First-principles data

C4H6N4O7 (P-1) by r2SCAN+rVV10 => hole effective mass at 18° from [1−11] 35 m0
Ir3Ni (Cmmm) by r2SCAN => computed fundamental gap including spin–orbit effects 0.00 eV
AsBr5Sr4 (C2/m) by r2SCAN+rVV10 shifted to the HSE06 gap => computed E_onset − Eg 0.02 eV, photon energy at which the direct absorption coefficient reaches 10 μm⁻¹ 3.49 eV, direct contribution to the absorption coefficient at 589 nm 0.00 per μm, ideal solar conversion efficiency of a 0.5 micron thick PV cell without phonon-assisted absorption 9.6 %
C16H24Br2N4O2S2 (P-1) by r2SCAN+rVV10 => computed minimum direct band gap 3.46 eV
FeGeOSe (Pca21) by r2SCAN shifted to the HSE06 gap => computed E_onset − Eg 0.18 eV, photon energy at which the direct absorption coefficient reaches 10 μm⁻¹ 2.59 eV, direct contribution to the absorption coefficient at 589 nm 0.00 per μm, ideal solar conversion efficiency of a 0.5 micron thick PV cell without phonon-assisted absorption 13.7 %
TiIrIn (C2/m) by r2SCAN => computed fundamental gap including spin–orbit effects 0.00 eV
InTe2 (Cmcm) by r2SCAN+rVV10 => optical dielectric constant (real part, 633 nm) 9.8, optical dielectric constant (imaginary part, 633 nm) 21
PdSb2Ti6 (P-62m) by r2SCAN => modulus of rigidity (G) 63.7 GPa, Young's modulus E 164 GPa, lateral contraction ratio ν 0.29, mass per unit volume 6.52 g/cm³, bulk modulus 129 GPa, universal anisotropy index A^U 0.20
Mn2RhZn (F-43m) by r2SCAN => mean atomic volume 13.9 Å^3/atom
Ag2Mn2GeS6 (C2/m) by r2SCAN => average Bader volume of Ag 20.1 Å^3, average Bader volume of Mn 10.3 Å^3, average Bader volume of Ge 10.7 Å^3, average Bader volume of S 23.6 Å^3
Ca2Co2Ni15 (R-3m) by r2SCAN => magnetic moment per atom 0.67 μ_B/atom
Al3Au2RhZr3 (P-62m) by r2SCAN => DOS at EF 0.44 per eV per atom
CNbSc (Pmmn) by r2SCAN => C11 283 GPa, C12 79.3 GPa, C13 62.6 GPa, C22 422 GPa, C23 64.1 GPa, C33 136 GPa
CdF10Hg4 (I4/m) by HSE06 => computed minimum direct band gap 3.20 eV, computed fundamental gap including spin–orbit effects 2.86 eV, computed minimum direct band gap with spin-orbit coupling 2.86 eV
Fe3Ni2O24P6Te (R3) by r2SCAN+U => nearest-neighbour bond length d(P–O) 1.50 Å, nearest-neighbour bond length d(Fe–O) 1.93 Å, nearest-neighbour bond length d(Te–O) 2.04 Å, nearest-neighbour bond length d(Ni–O) 2.06 Å
Cr3Mn3O16Te2 (P1) by r2SCAN+U => absolute difference between majority- and minority-spin VBM energies 1.75 eV, energy of the other spin channel's band edge above the conduction band minimum 1.23 eV